We ran transition-state theory on rev-vdW-DF2//r²SCAN+rVV10 on the reaction O-H* + Y(MeCp)3 → O-Y(MeCp)2* + MeCpH (Y(MeCp)3 = tris(methylcyclopentadienyl)yttrium) at a full inhibitor layer of (dimethylamino)trimethylsilane (bound by SiMe3(NMe2) + H* → SiC3H9* + C2H7N; 2.5 per nm²) on amorphous HfO2 with 6.7 OH per nm² (1.19 nm² cell, gas at 10 Pa) (remark: not checked against measurements; a surface atom is drawn up, over an unknown barrier; an unconfirmed saddle; one patch of a glass that a learned potential made; with estimated vibrations) and found that its log10 of the net rate per site in s⁻¹ at 150 °C, ignoring competing reactions is -23.6, its log10 of the net rate per site in s⁻¹ at 250 °C, ignoring competing reactions is -19.7 and its log10 of the net rate per site in s⁻¹ at 350 °C, ignoring competing reactions is -17.0.